{"formula": "La2PoH4", "sg": "#166", "case": "Sb-for-Po substitution (SbPo), 1 out of 4", "xc": "r2SCAN", "substitution energy [eV]": 1.50}
{"formula": "YRuIrSi2", "sg": "#119", "xc": "MACE-MPA-0 (machine-learned potential)", "C44 [GPa]": 63.45, "VRH Poisson's ratio": 0.285}
{"formula": "La7BiSb2N2", "sg": "#139", "case": "F-for-N substitution (FN), 10% F substitution", "xc": "PBEsol", "mean density of states in a window of roughly ±0.4 eV centred on EF [states/eV per atom]": 0.811}
{"formula": "Cu2GeSSe2", "sg": "#8", "xc": "SG4", "mean density of states in a window of roughly ±0.4 eV centred on EF [states/eV per atom]": 0.242}
{"formula": "WSSe", "sg": "#58", "case": "2D sheet, N = 2 layers", "xc": "r²SCAN+D3(BJ)", "CBM depth below vacuum [eV]": 3.75}
{"formula": "Ca2Ir3ZnGa4", "sg": "P-4m2", "case": "Hg substituting for Ga (site 2 of 3), 1 in 16", "xc": "r²SCAN+SOC", "substitution energy [eV]": 1.73}
{"formula": "BaPt2Sb2", "sg": "#12", "case": "(110) slab, 19.1-Å-thick slab", "xc": "r2SCAN", "⟨dNN⟩ [Å]": 2.799, "z_max − z_min of the slab's atomic positions [Å]": 17.17, "min. internuclear distance [Å]": 2.585}
{"formula": "Al2MnWO8", "sg": "Cmmm", "case": "(100) surface, 9.3 Å film", "xc": "r²SCAN+rVV10", "remark": "doubtful: the cell isn't fully relaxed", "surface energy [J m-2]": 2.51}